At the RPBE level, anatase-type ZrO₂ [I4₁/amd, no. 141] shows an aggregate shear-wave velocity V_S of 2.958 km/s and a Debye temperature from elastic constants of 404.9 K. Experimentally, ZrO2 (phase not stated) has a transverse speed of sound of 3660 m/s, or 3.66 km/s (ceramic, sample density 5.70 g/cm3).
According to GFN1-xTB (tight binding), monoclinic Ge₂Si [C2/m, no. 12] has an aggregate shear-wave velocity V_S of 3.027 km/s and a Debye temperature from elastic constants of 350.6 K.
According to DFT (PBE), ZrGeO4 [Cmmm] has an aggregate shear-wave velocity V_S of 4.314 km/s and a Debye temperature from elastic constants of 634.6 K.
According to GFN1-xTB (tight binding), 2H-GaP has an aggregate shear-wave velocity V_S of 3.248 km/s and a Debye temperature from elastic constants of 380.6 K. Measurements on GaP (F-43m) find a transverse speed of sound of 3.75 km/s. Measurements on GaP (sphalerite, F-43m) find a Debye temperature of 446 K.